DFT results

## Ge1 Mg2 Si1 Y1 (Cmmm, orthorhombic), 1 + 1 superlattice
WC results
remark: doubtful: it includes the strain energy of another functional's geometry
enthalpy of formation: -0.44 eV atom⁻¹

## LaMn$_{2}$ intermetallic (Fd$\bar{3}$m, cubic)
PET-OMat-S (machine-learned potential) results
remark: not the ground state
enthalpy of formation: 0.22 eV atom⁻¹

## Ru$_{2}$NiAl intermetallic (Fm$\bar{3}$m, cubic)
LDA results
remark: doubtful: it includes the strain energy of another functional's geometry
enthalpy of formation: -0.15 eV atom⁻¹

## Cl1 I1 O4 Pb2 Sb2 (Amm2, orthorhombic)
PBEsol results
enthalpy of formation: -1.26 eV atom⁻¹

## Ti$_{3}$V$_{3}$MoFe intermetallic (R$\bar{3}$, rhombohedral), 2 + 2 superlattice
PBEsol results
enthalpy of formation: -0.02 eV atom⁻¹

## Ni$_{3}$Bi intermetallic (Pm$\bar{3}$m, cubic)
PBEsol results
enthalpy of formation: 0.14 eV atom⁻¹

## Hg5ZnS2Te4 (P3m1)
SevenNet-0 (machine-learned potential) results
enthalpy of formation: -0.21 eV atom⁻¹

## K2 Na2 Po1 Te1 (P4mm, tetragonal), 1 + 1 superlattice
PBEsol results
enthalpy of formation: -0.91 eV atom⁻¹

## Ir$_{2}$Si (iridium silicide) (Pnma, orthorhombic)
LDA results
remark: doubtful: it includes the strain energy of another functional's geometry
enthalpy of formation: -0.55 eV atom⁻¹

## AgInS$_{2}$ (silver indium sulfide) (R$\bar{3}$m, rhombohedral)
WC results
enthalpy of formation: -0.45 eV atom⁻¹

## Cd2 Hg2 S2 Se1 Te1 (R3m, rhombohedral), 2 + 2 superlattice
PBEsol results
enthalpy of formation: -0.33 eV atom⁻¹

## ZrTiSiGe (Pmmm), 1 + 1 superlattice
LAK results
enthalpy of formation: -0.39 eV atom⁻¹

## Ge3 Pt4 Si1 Ta2 Zr2 (Pm, monoclinic), 1 + 1 superlattice
BEEF-vdW results
remark: doubtful: it includes the strain energy of another functional's geometry
enthalpy of formation: -0.70 eV atom⁻¹

## Ta$_{2}$NiRh intermetallic (Pmm2, orthorhombic), 3 + 3 superlattice
LDA results
remark: doubtful: it includes the strain energy of another functional's geometry
enthalpy of formation: -0.28 eV atom⁻¹

## KNaCd₂Sb₂ (#164)
PET-OMAD-S (machine-learned potential) results
enthalpy of formation: -0.33 eV atom⁻¹

## Hf$_{4}$V intermetallic (C2/m, monoclinic)
HSE06 results
remark: doubtful: it includes the strain energy of another functional's geometry
enthalpy of formation: 0.01 eV atom⁻¹